Computed values

t-phase ZrO₂ (space group P42/nmc) with 6.25 cation% Lu and 6.25 cation% Nb, zero stress, one Zr₂₈Lu₂Nb₂O₆₄ special quasirandom structure (SQS)
functional: r2SCAN+rVV10
remark: this method missed its lab check
tr(ε^S)/3 (static, relative): 45.3
smallest principal component of the clamped static dielectric tensor: 19.7
median principal value of the static relative permittivity tensor, constant strain: 55.0
ε_max^S (static, largest principal value): 61.0

rutile TiO2 with 1 Al for Ti and 1 Ta for Ti in 8 formula units, lowest arrangement found, (101) film clamped to the lattice of IrO2, space group P1, the ideal rutile cell's axes, single domain at 0 K and fixed strain
functional: r2SCAN+rVV10 with PBEsol's Born charges and ε∞
remark: this method missed its lab check; for one orientation of the dopants; undoped rutile TiO2 comes out much too soft
average total (electronic + ionic) dielectric constant: 105
static dielectric constant εs normal to the film plane: 106
static dielectric constant along a: 126
static κ along the b axis: 99.7
static k value in the c direction: 87.6